When unstrained AgO (monoclinic, P21/c) is measured, the band gap is 0.7 eV. With mBJ, we obtain for AgO [P21/c] (-0.8% biaxial strain in the (001) plane) (remark: doubtful: the k-points may have missed a band edge, or a crossing of bands) a calculated energy band gap of 0.18 eV.
Calculations on ordered Ga<sub>0.5</sub>Al<sub>1.5</sub>BAs<sub>3</sub> [Cm] (-1.5% biaxial strain parallel to (001), zero out-of-plane strain) with DFT-PBE yield a mean NN distance of 2.241 Å, a shortest Al nearest-neighbour distance of 2.393 Å and a maximum distance from Al to its first-shell neighbors of 2.514 Å.
Calculations on tricopper arsenide (Cu<sub>3</sub>As) [Pm-3m] with DFT (LDA) yield a N(E) within ~0.2 eV of E<sub>F</sub> of 0.288 states/eV per atom.
In experiments on CuBr (F-43m), the band gap is 2.94 eV (298 K). Calculations on γ-copper(I) bromide [F-43m] with GW (G0W0 from PBE) yield a calculated energy band gap of 1.31 eV.